r2SCAN predicts that an In atom (bonded to 6 O; 3.56 Å from the defect) at an O vacancy holding one H (charge +1; as H on metal; the missing O was bonded to 1 In, 1 Ga and 1 Zn; nearest metals Zn at 1.9 Å, In at 2.1 Å, Ga at 2.7 Å, Zn at 3.4 Å and Zn at 3.4 Å) in amorphous InGaZnO4 with a low mass density of 5.53 g cm⁻³ (remark: such values missed their lab check, which had only other elements; a learned potential made the glass; includes a lasting rearrangement of the glass; the sign means little, as η is near 1) has a ¹¹⁵In C_Q of -192 MHz and an electric-field-gradient (EFG) asymmetry η of 0.99.